hydroxylated α-Al2O3(0001), with 15.3 bridging OH per nm², reaction O-H* + SiMe3(NMe2) → O-SiMe3* + HNMe2 (first ligand exchange), 1.37 nm² cell
functional: ωB97M-V//r2SCAN+rVV10
remark: not checked against measurements; the by-product is still bonded
reaction energy from separated reactants to adsorbed products, before desorption: 1.13 eV